According to r2SCAN, a (100)-oriented tetragonal Ag8Al surface (I4/mmm) (d_slab = 8.5 Å) has an average nearest-neighbor distance of 2.803 Å, a height difference between the highest and lowest nuclei in the film of 7.017 Å and a shortest nearest-neighbor distance of 2.769 Å.

According to PBEsol, the (11-20) surface of MnFe (P-6m2) (6.1 Å film) (remark: doubtful) has an average nearest-neighbor distance of 2.365 Å, a height difference between the highest and lowest nuclei in the film of 4.971 Å and a shortest nearest-neighbor distance of 2.342 Å.

At the r2SCAN level, a (10-10)-oriented hexagonal Hf3RhPd2Al3 surface (P-62m) (d_slab = 6.2 Å) shows an average nearest-neighbor distance of 2.594 Å, a height difference between the highest and lowest nuclei in the film of 4.557 Å and a shortest nearest-neighbor distance of 2.490 Å.

At the r2SCAN level, a (110)-oriented cubic MgZrPdCu surface (F-43m) (d_slab = 13.6 Å) shows an average nearest-neighbor distance of 2.707 Å, a height difference between the highest and lowest nuclei in the film of 11.50 Å and a shortest nearest-neighbor distance of 2.629 Å.

At the PBEsol level, a slab model of the (10-10) surface of Sc3IrGa2Al3 (thickness t ≈ 12 Å (ordered-cell indices), Sn substitution at the outermost Ga sites) shows an average nearest-neighbor distance of 2.640 Å, a geometric thickness (center to center of the outermost atoms) of 10.30 Å and a distance from a substituted site to the nearest host atom in the film of 2.719 Å.

At the HSE06 level, a (100)-oriented perovskite BiInO3 surface (Pna2_1) (d_slab = 6.0 Å) shows an average nearest-neighbor distance of 2.079 Å, a height difference between the highest and lowest nuclei in the film of 5.494 Å and a shortest nearest-neighbor distance of 1.996 Å.

According to r2SCAN, the (10-10) surface of MgCu2In (P63/mmc) (11.3 Å film) has an average nearest-neighbor distance of 2.544 Å, a height difference between the highest and lowest nuclei in the film of 9.729 Å and a shortest nearest-neighbor distance of 2.365 Å.

According to r2SCAN, the (001) surface of Mg8Rh2Au (C2/m) (12.4 Å film) has an average nearest-neighbor distance of 2.641 Å, a height difference between the highest and lowest nuclei in the film of 12.79 Å and a shortest nearest-neighbor distance of 2.463 Å.

According to HSE06, a (100)-oriented monoclinic Cd2Zn3SSe4 surface (C2) (d_slab = 13.7 Å) has an average nearest-neighbor distance of 2.426 Å, a height difference between the highest and lowest nuclei in the film of 13.28 Å and a shortest nearest-neighbor distance of 2.285 Å.

At the PBEsol level, a (11-20)-oriented trigonal Co2Ag3Cu surface (P3m1) (d_slab = 4.0 Å) shows an average nearest-neighbor distance of 2.471 Å, a height difference between the highest and lowest nuclei in the film of 2.901 Å and a shortest nearest-neighbor distance of 2.076 Å.

At the PBEsol level, the (100) surface of CePd2Si2 (I4/mmm) (6.2 Å film) shows an average nearest-neighbor distance of 2.524 Å, a height difference between the highest and lowest nuclei in the film of 4.316 Å and a shortest nearest-neighbor distance of 2.325 Å.

According to r2SCAN, the (110) surface of NbPt4Pd2 (C2/m) (10.7 Å film) has an average nearest-neighbor distance of 2.667 Å, a height difference between the highest and lowest nuclei in the film of 9.832 Å and a shortest nearest-neighbor distance of 2.542 Å.

At the r2SCAN level, a (10-11)-oriented hexagonal Ti2Ta surface (P6/mmm) (d_slab = 4.5 Å) shows an average nearest-neighbor distance of 2.586 Å and a height difference between the highest and lowest nuclei in the film of 2.079 Å.

At the PBEsol level, a (100) film of Pd2Au3In2 (about 9 Å thick (on the ordered crystal's own axes), with Ag for the outermost Pd) shows an average nearest-neighbor distance of 2.776 Å, a geometric thickness (center to center of the outermost atoms) of 7.873 Å and a distance from a substituted site to the nearest host atom in the film of 2.776 Å.

At the r2SCAN level, a (100)-oriented tetragonal MoCr4 surface (I4/m) (d_slab = 9.7 Å) shows an average nearest-neighbor distance of 2.402 Å, a height difference between the highest and lowest nuclei in the film of 8.565 Å and a shortest nearest-neighbor distance of 2.288 Å.

According to rVV10, a sheet of BiSb2GaSe6 (Cm) (1 layer) has an average nearest-neighbor distance of 2.674 Å, a geometric thickness (center to center of the outermost atoms) of 7.393 Å, an a of 4.103 Å and a unit cell dimension b of 6.950 Å.